Calculated properties

We ran two-component LDA on GdY2Cd3 in P4/mmm, tetragonal and found that its perfect-crystal positron annihilation lifetime is 189 ps.